First-principles data

H-covered Si(001)-2×1, strained by −3.0% in its plane, reaction PH3(g) + H* → PH2* + H2(g) (exchange with a surface group; the two bonds swap partners) at a surface Si atom, 2.22 nm² cell
functional: r2SCAN+rVV10
remark: not checked against measurements
adsorption energy before reaction (negative if bound): -0.16 eV
reaction energy (from the separated reactants to the separated products): -0.28 eV
reaction energy (from the separated reactants to the adsorbed products, before desorption): -0.28 eV
desorption energy of the gaseous product: 0.01 eV